DFT results

Q: What does r2SCAN+rVV10 give for the ligand transfer F* + SiHCl(CH3)2 → H* + SiFCl(CH3)2, which hands H to a top La atom (originally bonded to 9 F) on LaF3 surface with (0001) orientation (1.33 nm² cell) (remark: the saddle covers only a later part of the step)?
A: The q_Bader(F, reacting atom) at the TS is -0.89 e, the q_Bader(Si, reacting atom) at the TS is 3.04 e and the q_Bader(H, reacting atom) at the TS is -0.61 e.